| Formula | Case | Method | Remark | Result |
|---|---|---|---|---|
| 2L GaSe (parallel, AbbA BccB → AbbA CaaC midpoint) | at -2% biaxial strain, sites lettered from the bottom, anions in capitals | optB86b-vdW | not checked against measurements; sensitive to the choice of valence shells | total energy relative to the AbbA BccB-stacked bilayer 13.05 meV per unit cell; d_int (distance between the layers' facing atomic planes) 3.362 angstrom |
| a bilayer of GaSe-type Ga2SeTe (Se-Ga-Ga-Te from the bottom) on GaSe-type Ga2SeTe (Te-Ga-Ga-Se from the bottom) in AbbA AbbA stacking | sites lettered from the bottom, anions in capitals | optB86b-vdW | not checked against measurements; sensitive to the choice of valence shells | total energy relative to the AbbA BccB-stacked bilayer 85.52 meV per unit cell; d_int (distance between the layers' facing atomic planes) 3.876 angstrom |
| parallel bilayer of GaSe-type AlS on GaS with its upper layer shifted 5/12 of the cell's long diagonal from AbbA AbbA stacking | sites lettered from the bottom, anions in capitals, strained to a common lattice, AbbA BccB is at 1/3 | r2SCAN+rVV10 | not checked against measurements | total energy relative to the AbbA BccB-stacked bilayer 6.84 meV per unit cell; d_int (distance between the layers' facing atomic planes) 3.289 angstrom; electrostatic potential offset between vacuum plateaus (top minus bottom) 26.0 mV |